Simulation summary

- LuO2 (C2/m): DFT-PBEsol average nearest-neighbor distance at the 8-coordinate Lu site 2.362 Å